Computed values

Formula	Symmetry	Theory	Remark	Configurational energy (R3 ordering taken as zero) [meV per atom]
Al3GaO6	R-3	r²SCAN	doubtful: it includes the strain energy of another functional's geometry	1.174